r2SCAN (VASP, cutoff ev: 450, mesh ang: 32) predicts that a Σ27(115) grain boundary in Co with B for its tight atom has a segregation energy per defect of -1.76 eV.
r2SCAN (CP2K, on a learned potential's structure, spin orbit: False) predicts that As diffusion via the O–Si⁴⁺–O path at the SiO<sub>2</sub>/Si(111) interface (model A, around site 14, ∠Si–O–Si = 139° and 118°) has a formation energy relative to the atom in crystalline Si of 5.92 eV.
r2SCAN (VASP) gives O2 on Pt(111), with oxygen at 1/4 ML a O2 dissociation barrier of 0.53 eV, a O2 dissociative adsorption energy of -1.06 eV and a work function before O2 arrives of 5.91 eV.
r2SCAN (our DFT code, on a learned potential's structure, mesh ang: 28, transmission mesh ang: 130) predicts that a (10-12) grain boundary in Ru with O in hole 1 has a specific resistance of 0.718 fΩ m².
r2SCAN (our DFT code, on a learned potential's structure, lead ang: 30, mesh ang: 28, transmission mesh ang: 130) predicts that a Σ3(112) grain boundary in Mo with a vacancy at the compressed site (2-fold supercell) has a specific resistance of 0.903 fΩ m².
r2SCAN (VASP, relaxed, arrangements: 3, test path: True) gives Na hopping along O-Si⁴⁺-O in amorphous SiO2, model A (around 40: Si-O-Si 128° and 128°) a migration barrier of 0.81 eV.
kinetic Monte Carlo on r2SCAN (VASP) predicts that oxygen on a monolayer of Pt on Ir(111), after 1000 L of O2 at 400 K has an oxygen coverage of 0.00 ML.
r²SCAN predicts that the As-on-Ge defect in atomic layer 4 (site 3, next to 1 Ge and 3 Si atoms) of the Si<sub>0.5</sub>Ge<sub>0.5</sub>/amorphous Ti<sub>0.50</sub>(Si,Ge)0.50 junction, sample 6 has a volume added by the dopant of 0.867 Å³, an energy left once the dopant is taken out of 0.0015 eV and a volume change left once the dopant is taken out, in size of 0.16 Å³.
r2SCAN (our DFT code, on a learned potential's structure, mesh ang: 32) predicts that the Ru (10-11) grain boundary with C at interstitial site 3 has a segregation energy per defect of -0.59 eV.
r2SCAN (VASP, on a learned potential's structure, cutoff ev: 600, mesh: 3) gives Si hopping along O-Si⁴⁺-O at a Si(110)/SiO2 interface, model D (around 25: Si-O-Si 141° and 127°) at -0.1% strain an energy change in the hop of 0.830 eV.
r2SCAN (our DFT code, on a learned potential's structure) predicts that a Σ5(310) grain boundary in copper with oxygen segregated to interstitial site 1 has a specific resistance of 0.946 fΩ m².
the mean of r2SCAN and BEEF-vdW gives O/Pd(1 ML)/Ru/Rh(111) a O adsorption energy at 1/4 ML of -0.75 eV, a O adsorption energy from 1/4 to 1/2 ML of -0.07 eV and an energy of swapping the top two layers under oxygen of -0.26 eV/atom.
the mean of r2SCAN and BEEF-vdW gives the O adlayer formed by exposing a monolayer of Pt on Ru(0001) to 1 langmuir of O<sub>2</sub> at 450 K an adsorption energy of the last O atoms of -0.37 eV and a mean O adsorption energy of -0.31 eV.
r2SCAN (VASP, on a learned potential's structure, cutoff ev: 450, mesh ang: 45) gives a Σ = 17 (410) boundary in copper a boundary energy of 0.979 J/m².
kinetic Monte Carlo on BEEF-vdW (VASP) predicts that chemisorbed oxygen on Rh(111) dosed at 250 K with 1000 L of O<sub>2</sub> has an oxygen coverage of 0.51 ML.
HSE06 with spin–orbit coupling predicts that a-Ti<sub>0.50</sub>Si<sub>0.50</sub>/Si contact sample 4 with C at interstitial site 2 of the amorphous film (1-fold coordinated by titanium) has a segregation energy from the bulk of -1.07 eV and a shift of the electron barrier of 0.262 eV.
HSE06 (VASP, on a learned potential's structure, coarse mesh) gives the O-segregated Σ5(310) GB of Mo (2-fold cell, interstitial position 1) a segregation energy per defect of -2.37 eV and a boundary energy of 0.8 J/m².
r2SCAN (VASP, relaxed, arrangements: 3) gives Te migration along the O-Si⁴⁺-O path in amorphous SiO<sub>2</sub> (model C, around site 1, Si-O-Si angles 109° and 131°) a formation energy relative to the atom in crystalline Si of 0.38 eV.
r2SCAN (our DFT code, on a learned potential's structure, coarse mesh) gives a Σ5(210) grain boundary in Mo with O in hole 1 and S in hole 2 and its roomy atom taken out, in a 2-fold cell a segregation energy per defect of -2.06 eV.
PET-MAD (a learned potential) gives a Σ5(210) grain boundary in Cu with C in hole 2, in a 2-fold cell a segregation energy per defect of -0.65 eV, a boundary energy of 0.61 J/m² and an excess volume of 0.539 Å.
r2SCAN (our DFT code, on a learned potential's structure, grain ang: 18, mesh ang: 24, relaxed ang: 12) predicts that a Σ5(310) grain boundary in W with C in hole 1 has a segregation energy per defect of -2.77 eV and a boundary energy of -0.41 J/m².
HSE06 with spin–orbit coupling predicts that the In-for-Si substitution in layer 1 of a-Ti<sub>0.50</sub>Si<sub>0.50</sub>/Si interface sample 7 (site 1, NN: 3 Ti + 3 Si) has a segregation energy from the bulk of -1.25 eV and a shift of the electron barrier of -0.051 eV.
the mean of r2SCAN and BEEF-vdW predicts that oxygen on Re(0001), after 12 L of O2 at 400 K (remark: a saddle wasn't confirmed) has an adsorption energy of the last O atoms of -3.14 eV and a mean O adsorption energy of -3.45 eV.
r2SCAN (our DFT code, mesh ang: 45) predicts that a Σ27(115) grain boundary in Co with Si for its tight atom has a segregation energy per defect of -0.3 eV and a boundary energy of 0.92 J/m².
r2SCAN (VASP) gives O<sub>2</sub> on +2%-strained, adsorbate-free Ru(0001) a O2 dissociation barrier of 0.00 eV, a O2 dissociative adsorption energy of -5.73 eV and a work function before O2 arrives of 4.85 eV.
HSE06 gives the Ge jump along the O-Si⁴⁺-O unit at site 12, with Si-O-Si bond angles of 132° and 135°, in model B of the SiO<sub>2</sub>/Si(110) interface a formation energy relative to the atom in crystalline Si of 3.90 eV.
the mean of r2SCAN and BEEF-vdW predicts that adsorbed oxygen on a single-layer Cu skin on Ni(111) (slab strained by +2.5%) has a O adsorption energy at 1/4 ML of -1.58 eV, a O adsorption energy from 1/4 to 1/2 ML of -0.23 eV and an energy of swapping the top two layers under oxygen of -0.40 eV/atom.
BEEF-vdW (VASP, free layers: 4, k points: 12, layers: 7) gives O on Hf–Nb–Hf(0001) a O adsorption energy at 1/4 ML of -6.11 eV.
CCSD(T) at the basis limit gives the insertion of GeHF into H3Si-NH2 a binding energy of the complex of 72.75 kJ/mol, an insertion barrier of 39.15 kJ/mol and a reaction energy of -85.71 kJ/mol.
r2SCAN (VASP, relaxed) predicts that the a-Ti<sub>0.50</sub>Si<sub>0.50</sub>/Si contact with Si-site Se in the film (wide sample #9, site #1, neighbors 2 × Ti, 2 × Si) has a segregation energy from the bulk of -2.03 eV, a shift of the electron barrier of -0.094 eV and a volume added by the dopant of 2.25 Å³.
r2SCAN (CP2K, relaxed, arrangements: 3) predicts that P hopping along O-Si⁴⁺-O at a Si(111)/SiO2 interface, model E (around 34: Si-O-Si 155° and 145°) at +3.7% strain with charge +1 has a formation energy relative to the atom in crystalline Si and a host with the same charge of 2.32 eV.
HSE06 with spin–orbit coupling gives B for Si in plane 1 (site 1, with 1 Ti, 1 Ge and 3 Si as neighbours) at a contact of amorphous Ti0.50(Si,Ge)0.50 on Si0.5Ge0.5, sample 18 a segregation energy from the bulk of -0.86 eV and a shift of the electron barrier of 0.186 eV.